At the rev-vdW-DF2 level, NH on Ru/Si-terminated RuSi(110) (CsCl type) with 14.4 Si/nm² precoverage (surface cell area 0.97 nm²) shows a sum of net atomic Bader charges over the adsorbate of -1.51 e, a work function change upon adsorption, ΔΦ of -0.24 eV and a highest adsorbate normal-mode frequency (harmonic approximation) of 3430 cm^-1.